Calculated properties

According to harmonic transition-state theory on optB88-vdW//rev-vdW-DF2, the reaction Ti(N(CH3)2)Cl* → Ti(N(CH3)2)* + Cl* on Si-terminated C54-TiSi2(111) (remark: the same calculation in rev-vdW-DF2 missed its lab check on barriers) has a decadic logarithm of the forward rate coefficient in s⁻¹ at 200 °C of 5.3, a decadic logarithm of the forward rate coefficient in s⁻¹ at 300 °C of 6.8, a decadic logarithm of the forward rate coefficient in s⁻¹ at 400 °C of 7.8 and a log10 of the reverse rate constant in s⁻¹ at 300 °C, per site at unit coverages of 11.5. According to harmonic transition-state theory on RPBE//rev-vdW-DF2, H$_{2}$O* + Cl* -> HCl* + OH* on Rh (111) (remark: only an estimate, as no saddle converged) has a log10 of the site-normalized forward rate constant in s⁻¹ at unit coverages, 200 °C of -1.4, a log10 of the site-normalized forward rate constant in s⁻¹ at unit coverages, 300 °C of 1.3, a log10 of the site-normalized forward rate constant in s⁻¹ at unit coverages, 400 °C of 3.2 and a log10 of the reverse rate constant in s⁻¹ at 300 °C, per site at unit coverages of 13.1. At the harmonic transition-state theory on optB88-vdW//rev-vdW-DF2 level, Cu(CH$_{3}$CH(CH$_{2}$)NC(CH$_{3}$)NCH(CH$_{3}$)CH$_{3}$)* → Cu* + CH$_{3}$CH(CH$_{2}$)NC(CH$_{3}$)NCH(CH$_{3}$)CH$_{3}$* on θ-CuAl$_{2}$(001) (Al termination) (remark: the same calculation in rev-vdW-DF2 missed its lab check on barriers; the saddle has no imaginary mode on a rigid slab; the surface itself rearranges) shows a decadic logarithm of the forward rate coefficient in s⁻¹ at 200 °C of 6.1, a decadic logarithm of the forward rate coefficient in s⁻¹ at 300 °C of 7.2 and a decadic logarithm of the forward rate coefficient in s⁻¹ at 400 °C of 8.0. According to harmonic transition-state theory on r²SCAN+rVV10//rev-vdW-DF2, the reaction SiHCH2CHCH2* → SiCH2CHCH2* + H* on Si-terminated IrSi(011) (axes b < a < c) (remark: the same calculation in rev-vdW-DF2 missed its lab check on barriers) has a decadic logarithm of the forward rate coefficient in s⁻¹ at 200 °C of 7.1, a decadic logarithm of the forward rate coefficient in s⁻¹ at 300 °C of 8.2, a decadic logarithm of the forward rate coefficient in s⁻¹ at 400 °C of 8.9 and a log10 of the reverse rate constant in s⁻¹ at 300 °C, per site at unit coverages of 8.8. According to harmonic transition-state theory on rev-vdW-DF2, CH$_{3}$C(CH)CHC(CH$_{3}$)CH$_{2}$O* + O* -> CH$_{3}$C(C)CHC(CH$_{3}$)CH$_{2}$O* + OH* on Ru (0001) (remark: this method missed its lab check on barriers) has a log10 of the site-normalized forward rate constant in s⁻¹ at unit coverages, 200 °C of -0.8, a log10 of the site-normalized forward rate constant in s⁻¹ at unit coverages, 300 °C of 1.7, a log10 of the site-normalized forward rate constant in s⁻¹ at unit coverages, 400 °C of 3.5 and a log10 of the reverse rate constant in s⁻¹ at 300 °C, per site at unit coverages of 4.2. According to harmonic transition-state theory on r²SCAN+rVV10//rev-vdW-DF2, the reaction MoCp(CO)2(NO)* → Mo(CO)2(NO)* + (Cp)* on Mo(110) (remark: the same calculation in rev-vdW-DF2 missed its lab check on barriers; it probably has a faster way to split; DFT didn't follow the whole path) has a decadic logarithm of the forward rate coefficient in s⁻¹ at 200 °C of -16.3, a decadic logarithm of the forward rate coefficient in s⁻¹ at 300 °C of -11.1, a decadic logarithm of the forward rate coefficient in s⁻¹ at 400 °C of -7.4, a log10 of the reverse rate constant in s⁻¹ at 300 °C, per site at unit coverages of -11.4 and a log10 of the reactive sticking probability at 300 °C of 0.0. At the harmonic transition-state theory on RPBE//rev-vdW-DF2 level, AlCl4(ads) → AlCl3(ads) + Cl(ads) on Al-terminated γ-TiAl(110) shows a decadic logarithm of the forward rate coefficient in s⁻¹ at 200 °C of 12.3, a decadic logarithm of the forward rate coefficient in s⁻¹ at 300 °C of 12.3, a decadic logarithm of the forward rate coefficient in s⁻¹ at 400 °C of 12.3 and a log10 of the reverse rate constant in s⁻¹ at 300 °C, per site at unit coverages of 8.5. According to harmonic transition-state theory on r²SCAN+rVV10//rev-vdW-DF2, the reaction Ir(EtCp)(CO)* → Ir(EtCp)* + CO* on Ir(111) (remark: the same calculation in rev-vdW-DF2 missed its lab check on barriers) has a decadic logarithm of the forward rate coefficient in s⁻¹ at 200 °C of 12.3, a decadic logarithm of the forward rate coefficient in s⁻¹ at 300 °C of 12.3, a decadic logarithm of the forward rate coefficient in s⁻¹ at 400 °C of 12.4 and a log10 of the reverse rate constant in s⁻¹ at 300 °C, per site at unit coverages of 8.8. According to harmonic transition-state theory on RPBE//rev-vdW-DF2, the reaction Ta((CH3)3CN)(N(CH3)2)(NH3)* → Ta((CH3)3CN)(NH3)* + N(CH3)2* on N-terminated ε-TaN(10-11) has a decadic logarithm of the forward rate coefficient in s⁻¹ at 200 °C of 6.5, a decadic logarithm of the forward rate coefficient in s⁻¹ at 300 °C of 7.8, a decadic logarithm of the forward rate coefficient in s⁻¹ at 400 °C of 8.7 and a log10 of the reverse rate constant in s⁻¹ at 300 °C, per site at unit coverages of 6.8. At the harmonic transition-state theory on optB88-vdW//rev-vdW-DF2 level, the reaction AlCpCl2* → AlCl2* + (Cp)* on Al/Ir-terminated IrAl(110) (remark: the same calculation in rev-vdW-DF2 missed its lab check on barriers) shows a decadic logarithm of the forward rate coefficient in s⁻¹ at 200 °C of 6.2, a decadic logarithm of the forward rate coefficient in s⁻¹ at 300 °C of 7.7, a decadic logarithm of the forward rate coefficient in s⁻¹ at 400 °C of 8.8, a log10 of the reverse rate constant in s⁻¹ at 300 °C, per site at unit coverages of 6.6 and a log10 of the reactive sticking probability at 300 °C of 0.0. According to harmonic transition-state theory on RPBE//rev-vdW-DF2, cleavage of hydrogen from surface-bound CH$_{2}$CHCHC, with CHCHCHC and H both staying adsorbed, on tetragonal WSi$_{2}$(112) terminated by silicon (remark: the surface itself rearranges) has a decadic logarithm of the forward rate coefficient in s⁻¹ at 200 °C of -1.8, a decadic logarithm of the forward rate coefficient in s⁻¹ at 300 °C of 0.7 and a decadic logarithm of the forward rate coefficient in s⁻¹ at 400 °C of 2.6. According to harmonic transition-state theory on optB88-vdW//rev-vdW-DF2, the dissociation of adsorbed MoO(NH$_{3}$)Cl$_{4}$ into adsorbed MoO(NH$_{2}$)Cl$_{4}$ and H on Mo/N-terminated β-Mo$_{2}$N(001) (remark: the same calculation in rev-vdW-DF2 missed its lab check on barriers; a much lower path may exist) has a decadic logarithm of the forward rate coefficient in s⁻¹ at 200 °C of -10.7, a decadic logarithm of the forward rate coefficient in s⁻¹ at 300 °C of -6.9, a decadic logarithm of the forward rate coefficient in s⁻¹ at 400 °C of -4.2 and a log10 of the reverse rate constant in s⁻¹ at 300 °C, per site at unit coverages of -5.5.